When the (110) surface of SnGe3 (space group Pmm2) (7.1 Å film, hydrogen-capped) is calculated with PBEsol, the conduction band minimum below the vacuum level is 3.53 eV.
When a (010)-oriented orthorhombic Ag2S3 surface (space group Fdd2) (slab thickness = 12.3 Å) is calculated with LDA, the conduction band minimum below the vacuum level is 4.27 eV.
When a (101)-oriented rutile stannic oxide surface (space group P4_2/mnm) (slab thickness = 8.0 Å) is calculated with HSEsol, the conduction band minimum below the vacuum level is 6.10 eV. As measured, SnO2 (P42/mnm) has an electron affinity of 4.8 eV.
When a (010)-oriented orthorhombic Cd4HgS4Te surface (space group Imm2) (slab thickness = 8.5 Å) is calculated with PBEsol, the conduction band minimum below the vacuum level is 4.45 eV.
When a (100)-oriented orthorhombic Cd2SeTe surface (space group Pmn2_1) (slab thickness = 8.9 Å) is calculated with PBEsol, the conduction band minimum below the vacuum level is 4.09 eV.
We ran HISS on a (110)-oriented monoclinic AsHSr surface (space group P2_1/m) (slab thickness = 12.6 Å) and found that its conduction band minimum below the vacuum level is 2.43 eV.
We ran vdW-DF2 on a 2D slab of monoclinic PtSSe3Sn (space group Cm) (layer number N = 1) (remark: doubtful) and found that its conduction band minimum below the vacuum level is 5.37 eV.
When the (100) surface of Cd4ZnS4Te (space group I-4m2) (4.1 Å film) is calculated with r2SCAN, the conduction band minimum below the vacuum level is 3.58 eV.